Computed values

crystal  symmetry  case  theory  result
hexagonal CrAl<sub>5</sub>  P6<sub>3</sub>22, No. 182  -  DFT-LDA  density of states within about 0.4 eV of the Fermi level 0.291 states/eV per atom
tetragonal TiMnIr<sub>8</sub>  P4/m, No. 83  -  HSE06 hybrid DFT  density of states within about 0.4 eV of the Fermi level 0.488 states/eV per atom; spin polarisation near the Fermi level 12.01 %; largest spin moment on one atom 4.142 μB; energy of mixing from MnIr4 and TiIr4 in the I4/m structure -15.63 meV/atom
tetragonal BaSr<sub>3</sub>Ni<sub>4</sub>Si<sub>4</sub>  I4mm, No. 107  under biaxial strain of +0.75% in the (100) plane  GGA-PBEsol  density of states within about 0.4 eV of the Fermi level 0.693 states/eV per atom; energy relative to the unstrained cell 0.469 meV/atom; mean in-plane stress, positive in tension 0.443 GPa
Fe2Bi2O7  C2/m  -  r2SCAN meta-GGA  density of states within about 0.4 eV of the Fermi level 0.231 states/eV per atom; spin polarisation near the Fermi level 89.36 %; largest spin moment on one atom 3.296 μB
A15 Mo<sub>3</sub>Pt  -  -  GGA-PBEsol  density of states within about 0.4 eV of the Fermi level 1.004 states/eV per atom
tetragonal TiPt<sub>4</sub>  I4/m, No. 87  -  r2SCAN meta-GGA  density of states within about 0.4 eV of the Fermi level 1.061 states/eV per atom; highest zone-centre vibration of the computed cell 185.6 cm⁻¹
monoclinic LaYBiTe  Cm, No. 8  -  SOGGA  density of states within about 0.4 eV of the Fermi level 0.462 states/eV per atom
trigonal WTa<sub>3</sub>Se<sub>4</sub>Te<sub>4</sub>  P3m1, No. 156  -  r2SCAN meta-GGA  density of states within about 0.4 eV of the Fermi level 0.574 states/eV per atom
trigonal Ga<sub>2</sub>Al<sub>4</sub>N<sub>5</sub>P  P3m1, No. 156  -  AM05  density of states within about 0.4 eV of the Fermi level 0.070 states/eV per atom
orthorhombic SnSi<sub>7</sub>C<sub>2</sub>Ge<sub>6</sub>  Imm2, No. 44  -  GFN1-xTB (tight binding)  density of states within about 0.4 eV of the Fermi level 0.260 states/eV per atom
In2Al4P5Bi  P3m1  -  GGA-PBEsol  density of states within about 0.4 eV of the Fermi level 0.081 states/eV per atom; shear modulus (Hill average) 30.58 GPa; Young's modulus (Hill average) 79.87 GPa; elastic constant C11 113.7 GPa; elastic constant C12 50.54 GPa; elastic constant C13 38.91 GPa
orthorhombic ordered Si<sub>0.5</sub>Ge<sub>0.5</sub>C  Ama2, No. 40  -  GGA-PBEsol  density of states within about 0.4 eV of the Fermi level 0.276 states/eV per atom; highest zone-centre vibration of the computed cell 1229 cm⁻¹